First-principles data

Crystal & Space group & System & Theory & Result \\
\hline
ilmenite cadmium titanium oxide (10-11) surface & - & 4.3 Å film & PBEsol & mean distance to the nearest neighbour 1.872 Å; distance between the film's outermost nuclei 3.458 Å; shortest distance between two atoms 1.766 Å \\
wurtzite magnesium selenide (11-20) surface & P6_3mc & 10.6 Å film & r2SCAN & mean distance to the nearest neighbour 2.527 Å; distance between the film's outermost nuclei 8.697 Å; shortest distance between two atoms 2.485 Å \\
Sc2InN3 (010) surface & Immm & 9.2 Å film & r2SCAN & mean distance to the nearest neighbour 2.225 Å; distance between the film's outermost nuclei 6.872 Å; shortest distance between two atoms 2.172 Å \\
epsilon-FeSi-type nickel monosilicide (001) surface & - & 4.5 Å film & PBEsol & mean distance to the nearest neighbour 2.270 Å; distance between the film's outermost nuclei 2.818 Å; shortest distance between two atoms 2.252 Å \\
TiTaC & - & (11-20) film, about 9 Å thick, with Nb for the outermost Ta & PBEsol & mean distance to the nearest neighbour 2.076 Å; height between the outermost atoms 7.523 Å; distance from a replaced site to the nearest atom of the rest of the film 2.012 Å \\
CsCl-type ScCd (110) surface & - & 9.9 Å film & PBEsol & mean distance to the nearest neighbour 3.000 Å; distance between the film's outermost nuclei 7.356 Å; shortest distance between two atoms 2.987 Å \\
La2SO6 & C2/c & (001) surface, 8.1 Å film & PBE & mean distance to the nearest neighbour 1.841 Å; distance between the film's outermost nuclei 6.558 Å; shortest distance between two atoms 1.480 Å \\
gamma-TiCu (100) surface & - & 6.2 Å film & PBE & mean distance to the nearest neighbour 2.566 Å; distance between the film's outermost nuclei 4.646 Å; shortest distance between two atoms 2.542 Å \\
InSe (indium monoselenide) & Pnnm & (010) face, 5.6 Å film & PBE & mean distance to the nearest neighbour 2.800 Å; distance between the film's outermost nuclei 3.031 Å; shortest distance between two atoms 2.800 Å \\
Ni4GeSi & Pmn21 & (010) surface, 15.0 Å film & PBEsol & mean distance to the nearest neighbour 2.310 Å; distance between the film's outermost nuclei 14.38 Å; shortest distance between two atoms 2.151 Å \\
PbGe5 & C2/m & (001) surface, 9.8 Å film & PBE & mean distance to the nearest neighbour 2.567 Å; distance between the film's outermost nuclei 8.848 Å; shortest distance between two atoms 2.471 Å \\
CdSe (cadmium selenide) & - & (10-10) slab, about 11 Å thick, with Te for the outermost Se & PBEsol & mean distance to the nearest neighbour 2.640 Å; height between the outermost atoms 9.894 Å; distance from a replaced site to the nearest atom of the rest of the film 2.694 Å \\
Ga3AlS6 (010) surface & Cm & 7.3 Å film & PBE & mean distance to the nearest neighbour 2.258 Å; distance between the film's outermost nuclei 6.135 Å; shortest distance between two atoms 2.190 Å \\
rhombohedral antimony triselenide & - & ultrathin sheet, 3 layers & r²SCAN+D3(BJ) & mean distance to the nearest neighbour 2.827 Å; height between the outermost atoms 26.16 Å; mean spacing of the layers 9.656 Å \\
Co2PtAl (100) surface & I4/mmm & 7.3 Å film & PBEsol & mean distance to the nearest neighbour 2.478 Å; distance between the film's outermost nuclei 5.482 Å; shortest distance between two atoms 2.428 Å \\
Zr2Ti3N5 (100) surface & C2/m & 13.5 Å film & PBE & mean distance to the nearest neighbour 2.080 Å; distance between the film's outermost nuclei 12.27 Å; shortest distance between two atoms 1.911 Å \\
WN (tungsten mononitride) & P6_3mc & (11-20) face, 7.2 Å film & PBEsol & mean distance to the nearest neighbour 1.981 Å; distance between the film's outermost nuclei 6.032 Å; shortest distance between two atoms 1.930 Å \\
rock-salt hafnium mononitride (001) surface & Fm-3m & 11.4 Å film & PBE & mean distance to the nearest neighbour 2.223 Å; distance between the film's outermost nuclei 9.219 Å; shortest distance between two atoms 2.154 Å \\
lautite (CuAsS) & - & (010) face, 3.8 Å film & PBEsol & mean distance to the nearest neighbour 2.202 Å; distance between the film's outermost nuclei 2.108 Å; shortest distance between two atoms 2.177 Å \\
TiMoAl4 & C2/m & (001) surface, 18.1 Å film & PBEsol & mean distance to the nearest neighbour 2.641 Å; distance between the film's outermost nuclei 16.36 Å; shortest distance between two atoms 2.585 Å \\
CuGaTe2 (copper gallium telluride) & R-3m & (11-20) face, 6.0 Å film & PBE & mean distance to the nearest neighbour 2.671 Å; distance between the film's outermost nuclei 4.368 Å; shortest distance between two atoms 2.608 Å \\
SnGeO4 & P21/c & (001) surface, 5.0 Å film & PBE & mean distance to the nearest neighbour 1.840 Å; distance between the film's outermost nuclei 4.582 Å; shortest distance between two atoms 1.758 Å \\
V2CSi & R-3m & (11-20) surface, 7.2 Å film & PBEsol & mean distance to the nearest neighbour 2.099 Å; distance between the film's outermost nuclei 5.912 Å; shortest distance between two atoms 1.933 Å \\
SnS (tin(II) sulfide) & Pnma & (010) face, 8.0 Å film & PBEsol & mean distance to the nearest neighbour 2.555 Å; distance between the film's outermost nuclei 5.908 Å; shortest distance between two atoms 2.510 Å \\
LiRh2As (110) surface & Fm-3m & 8.3 Å film & r2SCAN & mean distance to the nearest neighbour 2.496 Å; distance between the film's outermost nuclei 7.582 Å; shortest distance between two atoms 2.440 Å \\
Ti2AgZn (110) surface & P4/mmm & 6.0 Å film & PBEsol & mean distance to the nearest neighbour 2.708 Å; distance between the film's outermost nuclei 4.001 Å; shortest distance between two atoms 2.667 Å \\
NiSb2 & Pnnm & (010) surface, 12.8 Å film & PBE & mean distance to the nearest neighbour 2.528 Å; distance between the film's outermost nuclei 11.40 Å; shortest distance between two atoms 2.488 Å \\
W2Si3Ge (010) surface & Amm2 & 6.9 Å film & PBEsol & mean distance to the nearest neighbour 2.533 Å; distance between the film's outermost nuclei 5.059 Å; shortest distance between two atoms 2.467 Å \\
InTe (indium monotelluride) & - & (110) slab, about 11 Å thick, with Pb for the outermost In & PBE & mean distance to the nearest neighbour 3.076 Å; height between the outermost atoms 8.960 Å; distance from a replaced site to the nearest atom of the rest of the film 3.110 Å \\
Mg3Zn2CdTe6 (10-10) surface & P31m & 13.4 Å film & r2SCAN & mean distance to the nearest neighbour 2.679 Å; distance between the film's outermost nuclei 11.73 Å; shortest distance between two atoms 2.570 Å \\
NbTiN2 (11-20) surface & P3m1 & 6.4 Å film & PBE & mean distance to the nearest neighbour 1.939 Å; distance between the film's outermost nuclei 4.867 Å; shortest distance between two atoms 1.891 Å \\
BeZn2S2Te (010) surface & Imm2 & 3.9 Å film & r2SCAN & mean distance to the nearest neighbour 2.217 Å; distance between the film's outermost nuclei 4.761 Å; shortest distance between two atoms 2.113 Å \\